r2SCAN meta-GGA run on La2 O5 Zn2 (space group Pnma) finished: density = 6.49 g/cm³, energy above competing phases = 52 meV/atom, cohesive energy = 5.50 eV/atom